Computed values

| compound | space group | case | method | remark | calculated band gap [eV] | experiment |
|---|---|---|---|---|---|---|
| CaAg2S2 | P-3m1 | - | r2SCAN50 | - | 4.47 | - |
| YSc2GaN4 | Cmmm | (001)-plane biaxial strain: -1.6% | r2SCANh | - | 1.42 | - |
| kesterite copper zinc tin selenide | I-4 | (001)-plane biaxial strain: +1% | DFT (r2SCAN) | doubtful: the gap is so narrow that the bands may be crossed or inverted | 0.03 | unstrained Cu2ZnSnSe4 (kesterite, I-4): band gap = 1.0 eV (approximate value) |
| Rb3RhH6 | Fm-3m | uniaxial strain ε = -0.8% along [110] | DFT (r2SCAN) | - | 3.42 | - |